SiF3(NHSiH3) + NH3 → SiH3(NH2) + SiF3(NH2) (in water), un-ionized molecules at 1 M in pure water, without explicit solvation / DLPNO-CCSD(T)/CBS//B3LYP-D4 plus ωB97M-V/SMD solvation (remark: checked against only a few measurements) / ΔG_rxn at 25 °C 2.5 kJ/mol
Cu (space group Fm-3m), Mg-Cl pair (Mg on Cu's site and Cl on Cu's site), 108-site supercell, 2.51 Å apart, on lattice sites 2.53 Å apart, sharing 4 host neighbours / DFT-r2SCAN / change in total relaxation volume on association of the two defects 0.7 Å3 / max. displacement of a matrix atom 0.16 Å / Bader charge on Mg 1.54 e / closest Mg-Cu contact 2.57 Å / offset Δr(Mg) from the lattice site 0.01 Å / Bader charge on Cl -0.68 e
CuAu-I GaAlAs2, Pt substituting for Ga, atomically ordered alloy / DFT-HSE06 / upper limit of the stable charge-state range 1 e / minimum stable charge q_min -2 e
Ti-doped tetragonal ZrO2 (P42/nmc) with 12.5% of the cation sites substituted, in-plane lattice fixed to the polar phase's (001) plane at -2% biaxial strain, most stable orientation of this phase, one Zr28Ti4O64 special quasirandom structure / DFT-PBEsol (remark: the same calculation in r2SCAN+rVV10 missed its lab check) / mean strain-clamped static permittivity, electronic plus ionic 51.0 / static κ normal to the film at fixed strain, in-plane fourfold axis 74.7 / lowest principal static κ at fixed strain 20.7 / intermediate principal static dielectric constant at constant strain 55.8 / highest principal static relative permittivity at constant strain 76.4
wurtzite ZnO (space group P63mc), Pd substituting for Zn, μ_tot(q = +1) = 3 μB, μ_tot(q = 0) = 2 μB / DFT-r2SCAN (remark: such values missed their lab check) / energy released on relaxing charge state +1 from the equilibrium geometry of charge state 0 to its own 0.59 eV / Huang-Rhys parameter for charge state +1, from the relaxed geometry of charge state 0 25 / effective phonon energy ħΩ in charge state +1, along the +1/0 configuration coordinate 17 meV / energy released on relaxing charge state 0 from the equilibrium geometry of charge state +1 to its own 0.66 eV / Huang-Rhys parameter for charge state 0, from the relaxed geometry of charge state +1 26 / effective phonon energy ħΩ in charge state 0, along the +1/0 configuration coordinate 19 meV
Ru (space group P63/mmc), free-standing 1.07 nm thick (0001) film, 5 atomic layers / RPBE on rescaled r2SCAN geometries (remark: not checked against measurements) / per-atom excess energy E_exc vs. bulk (0 K) 0.392 eV atom⁻¹ / surface excess energy based on nominal area at 0 K 2.42 J/m^2
CoCl adsorbed on Co/Si-terminated CoSi(100) precovered with 15.4 Si per nm², 1.56 nm² cell / rev-vdW-DF2 (remark: the surface itself rearranges; the layer rearranges into a higher form than its reference, and a lower one may exist; an adsorbed state may be short-lived; the layer is metastable) / nearest surface Si distance from adsorbate Co 2.16 Å / nearest surface Si distance from adsorbate Cl 2.32 Å / Co–Cl bond distance in the adsorbate 2.44 Å
gaseous SiF⁺, singlet, cation of: fluorosilylidyne radical / ωB97X-D3(BJ) / d(Si–F) 1.540 Å
amorphous Ga2O3, O atom (bonded to 3 Ga at 1.85 to 1.92 Å) (the lower in coupling of 2 such), defect-free, quenched sample 2 / r2SCAN with semicore states (remark: such values missed their lab check; a learned potential made the glass) / ¹⁷O C_Q 5.64 MHz
an isolated pair of neutral Y and Mo atoms, lowest electronic state found, head-on collision, by centre-of-mass energy / scalar-relativistic Hartree-Fock (remark: not checked against measurements) / internuclear separation at closest approach for E = 3 eV 2.086 Å / internuclear separation at closest approach for E = 10 eV 1.697 Å / internuclear separation at closest approach for E = 30 eV 1.431 Å / internuclear separation at closest approach for E = 100 eV 1.154 Å / internuclear separation at closest approach for E = 300 eV 0.912 Å / internuclear separation at closest approach for E = 1000 eV 0.658 Å
shorted metal-ferroelectric-metal structure of Pca2_1 HfO2(001) with Ti-terminated TiN(111) as top and bottom electrodes, single-domain slab with 6 cation planes, rock-salt-structured TiN strained to match it, abrupt contacts, P = 0 for cubic fluorite / PBEsol on r2SCAN+rVV10 geometries (remark: the same calculation in HSE06 missed its lab check; the film is so thin that its interfaces distort its middle) / conduction-band offset from the electrode Fermi level (P away from the interface) 0.94 eV / n-type SBH (polarization into the interface) 1.03 eV / hole SBH at the interface on the tail side of the polarization vector 3.43 eV / hole Schottky barrier height with polarization pointing toward the interface 3.34 eV
tetragonal (P42/nmc) ZrO2 with Mn on 6.25% of the cation sites and compensating vacancies on 3.12% of the O sites, stress-free, one quasi-random Zr30Mn2O62 cell / DFT-HSE06 (remark: the same calculation in r2SCAN+rVV10 missed its lab check) / mean strain-clamped static permittivity, electronic plus ionic 41.9 / lowest principal static κ at fixed strain 20.7 / intermediate principal static dielectric constant at constant strain 50.0 / highest principal static relative permittivity at constant strain 55.1
initially bare m-HfO2(-111) after substitution of 3.1 O/nm² by 2 F per O removed, surface area of 1.31 nm² per cell / HSE06//r2SCAN+rVV10 / vacuum level shift relative to the unmodified surface, referenced to the electrostatic potential deep in the slab 0.59 eV
the gas-phase dissociative electron attachment e⁻ + RuHCl3 → RuCl3 + H⁻ / r2SCAN-D4//ωB97X-D3(BJ) (remark: not checked against measurements; a ground state's spin is unsure) / thermochemical threshold E_th(0 K) 1.63 eV
wurtzite GaN (space group P63mc), B on Ga's site next to interstitial H, charge +1, atom: N with 1 H at 1.01 Å and 3 Ga at 1.94 to 1.95 Å, 1.0 Å from the defect / HSE06 ΔSCF on r2SCAN geometries (remark: such values missed their lab check) / N 1s BE shift vs. pristine crystal 1.05 eV
α-cristobalite SiO2(101) slab terminated by 4.9 single Si–OH groups per nm² of surface, etch step (*O)3SiF + SF4(g) → (*O)2SiF2 + *OSF3 (SF4 breaking the Si-O back bond), simulation cell of 1.63 nm² / r2SCAN+rVV10 / Si-F distance at the transition state (a bond that the reaction forms) 1.62 Å / O-S distance at the transition state (a bond that the reaction forms) 1.96 Å / fluorine–sulfur separation in the transition state for the bond that breaks 2.39 Å / silicon–oxygen separation in the transition state for the bond that breaks 2.17 Å